First-principles data

crystal & system & functional & remark & gas-phase electronic contribution to ΔG‡ at 25 °C [kJ/mol] & contribution of implicit solvation to the free energy of activation at 25 °C [kJ/mol] & contribution of the zero-point energy change to the free energy of activation at 25 °C [kJ/mol] & thermal enthalpy term in the activation free energy at 25 °C [kJ/mol] & activation entropy term −TΔS‡ at 25 °C [kJ/mol] \\
\hline
aqueous cleavage of the Si-C bond of Si(OH)3-CH2SiH3 (a cluster model of SiC or SiCO) by OH⁻ with N(CH3)4⁺ & 3 further explicit waters, etchant at 1 mol/L, its parts already together, associative path & ωB97M-V/SMD//B3LYP-D4 & this method missed its lab check & 135.0 & -33.6 & -0.4 & -2.0 & 5.3 \\
aqueous cleavage of the Si-Si bond of Si(OH)-Si under the dimer of a nine-atom cage cut from Si(100) and capped with H (a cluster model of silicon) by F⁻ & 3 further explicit waters, etchant at 1 mol/L, associative path & ωB97M-V/SMD//B3LYP-D4 & this method missed its lab check & -111.9 & 107.7 & -4.5 & -1.4 & 58.8 \\